formula & space group & case & functional & remark & result \\
\hline
orthorhombic RbTl$_2$F$_7$ & Cmmm & - & r²SCAN & - & volume 17 A^3/atom \\
orthorhombic Zr$_3$SnN(100) slab & Cmcm & d$_{slab}$ = 3.4 Å & vdW-DF2 & doubtful: it includes the strain energy of another functional's geometry & surface energy 1.3 J/m2 \\
cubic ScAuZnAl & F-43m & - & GGA-PBEsol & - & lowest optical phonon frequency at Γ (imaginary shown as negative) 105.8 cm^-1 \\
AlB2-type scandium diboride & P6/mmm & carbon substituting for boron (C$_{\mathrm{B}}$), 1 out of 16 & SOGGA11 & - & electronic density of states near the Fermi level (within about 0.4 eV) 0.299 states/eV per atom \\
TmVO4 & I41/amd & (110) surface, 7.5 Å film & GGA-PBEsol & - & net spin moment 0.3 μB per atom \\
orthorhombic Mg$_4$Zn$_4$S$_3$O$_2$SeTe$_2$ & Pmm2 & - & GGA-PBEsol & doubtful: the cell and its end members may not have kept one structure & mixing energy relative to Zn$_8$S$_3$O$_2$SeTe$_2$ and Mg$_8$S$_3$O$_2$SeTe$_2$ in the Pmm2 structure 7.845 meV/atom \\
rock-salt indium arsenide & - & neutral antisite indium on the arsenic sublattice (In$_{\mathrm{As}}$), simulation box of 32 atoms & HSE06 & - & electronic density of states near the Fermi level (within about 0.4 eV) 0.371 states/eV per atom \\
monoclinic Mo$_4$WAl & C2/m & - & GGA-PBEsol & - & electronic density of states near the Fermi level (within about 0.4 eV) 0.587 states/eV per atom; Hill shear modulus 115.4 GPa; polycrystalline Young's modulus (Hill) 299.6 GPa; highest Gamma-point phonon wavenumber of the calculated cell 331.0 cm^-1; mixing energy relative to Mo$_5$Al and W$_5$Al in the C2/m structure -23.78 meV/atom; Poisson's ratio from the Hill-averaged bulk and shear moduli 0.298 \\